1. PbThMo10Re2Se6S10 (P-1): DFT-r2SCAN bulk elastic modulus 88 GPa
2. Lu3Pd7Au2 (P4/mmm): r2SCAN+rVV10 magnetic moment per atom 0.00 μB/atom
3. Ca3GaN (Pm-3m): DFT-r2SCAN E_form -0.71 eV/atom
4. ordered HgAs0.5P1.5 (Pc): r2SCAN+rVV10 density 6.65 g/cm³, E_compound − E_competing phases 26 meV atom⁻¹, cohesive energy 2.50 eV/atom
5. Mg4Ti2Ta3N9 (P-3m1): r2SCAN, from the optical spectrum intraband plasma energy ħω_p 4.95 eV
6. In3Te (R-3m), (10-11) surface: r2SCAN+rVV10 surface energy per unit area 0.54 J m-2
7. GeV2O6 (C2/m), temperature: 300: Boltzmann equation in PET-OMat, on a structure that the potential relaxed and DFT didn't (remark: without scattering by spins) lattice thermal conductivity along the b axis at room temperature from the Boltzmann transport equation with a machine-learning potential 22.21 W/m·K, c-axis κ_lat at room temperature from Boltzmann transport with a machine-learned force field 11.66 W/m·K
8. RaTe (Fm-3m): DFT-r2SCAN density 6.13 g/cm³, E_compound − E_competing phases -299 meV atom⁻¹, cohesive energy 3.87 eV/atom
9. AgCuO2 (C2/m): DFT-HSE06 magnetic moment per atom 0.00 μB/atom
10. zinc-blende GaN (F-43m), temperature: 300, grain: 20: DFT-PBEsol c-axis lattice thermal conductivity at room temperature (BTE, PBEsol) 215.42 W/m·K; vs observed: GaN (P63mc): thermal conductivity 200 W/(m K) (along c)
11. YC (C2/m): DFT-r2SCAN magnetic moment per atom 0.00 μB/atom
12. Ge10Se3 (Im-3): r2SCAN+rVV10, harmonic lowest zone-center optical phonon frequency from r2SCAN (imaginary modes shown as negative) 63 cm^-1, frequency of the top phonon branch at Γ at the r2SCAN level, ignoring LO-TO splitting 307 cm^-1, softest cell-doubling zone-boundary phonon in r2SCAN (imaginary frequencies given as negative) 50 cm^-1, largest imaginary phonon frequency (r2SCAN, given as negative, 0 if none) 0 cm^-1, phonon cutoff frequency from r2SCAN 307 cm^-1, mean vibrational frequency from the r²SCAN functional 178 cm^-1